r2SCAN+D4 gives Te3SO12 [P-1] a shear modulus G of 57 GPa and a tensile modulus of 130 GPa. r²SCAN gives BaNbO₇Re [P2₁] a computed band-gap energy of 3.25 eV. r²SCAN predicts that PbUO4 [Pbcm] has an electronic part of the relative permittivity at the r²SCAN level of 5.51. HSE predicts that IO₆Rb₃Sr [R-3c] has a computed direct gap Eg^dir of 3.81 eV.